We ran DFT (PBEsol) on Ruddlesden-Popper Sr4Ti3O10 (stress-free) (remark: not checked against measurements) and found that its energy relative to 3 perovskite SrTiO3 + 1 rock-salt SrO is -248.2 meV per formula unit.